Co₂LiO₁₀P₃ in P2₁/m was studied in r²SCAN+U, where its minimum P–O interatomic distance equals 1.50 Å, its minimum Li–O interatomic distance equals 1.98 Å and its minimum Co–O interatomic distance equals 2.06 Å.

B₂Ir₃ in Imma was studied in DFT-r2SCAN, where its minimum Ir–B interatomic distance equals 2.06 Å.

ScZrPd2 in P4/mmm was studied in DFT-r2SCAN, where its minimum Sc–Pd interatomic distance equals 2.82 Å and its minimum Zr–Pd interatomic distance equals 2.93 Å.

Within r²SCAN+U+rVV10, Cs6Mn3Cl14 in P3 is found to have a minimum Mn–Cl interatomic distance of 2.30 Å and a minimum Cs–Cl interatomic distance of 3.34 Å.

Within DFT-r2SCAN, CrPd3Au2 in Cmmm is found to have a minimum Cr–Pd interatomic distance of 2.70 Å, a minimum Pd–Au interatomic distance of 2.74 Å and a nearest-neighbour Au–Au distance of 2.82 Å.

HfRhCuGa in F-43m was studied in DFT-r2SCAN, where its minimum Cu–Ga interatomic distance equals 2.70 Å and its minimum Hf–Rh interatomic distance equals 2.70 Å.

Within DFT-r2SCAN, LaPd₆Sn in P4/mmm is found to have a nearest-neighbour Pd–Pd distance of 2.80 Å, a minimum Pd–Sn interatomic distance of 2.80 Å and a minimum La–Pd interatomic distance of 2.93 Å.

Ga₅MnV₆ in Cmmm was studied in DFT-r2SCAN, where its minimum Mn–Ga interatomic distance equals 2.61 Å, its nearest-neighbour Ga–Ga distance equals 2.64 Å, its minimum V–Ga interatomic distance equals 2.64 Å and its nearest-neighbour V–V distance equals 2.64 Å.